Calculated properties

## thorium dioxide in No. 225
PBE0 results
formation energy: -4.08 eV per atom
experimental value: formation enthalpy = -1227 kJ/mol (thorianite, cubic, 298 K)

## LuCoC2 in Amm2
vdW-DF2 results
formation energy: -0.29 eV per atom